Calculations on Se1 Ti2 (space group P6<sub>3</sub>/mmc, #194) with HSE yield a lowest q = 0 optical phonon frequency ν<sub>opt</sub> (minus sign if imaginary) of 106.0 cm-1.
Calculations on Ga5PAs4 (space group R3m) with GGA-PBEsol yield an electron band mass of 0.04 mₑ.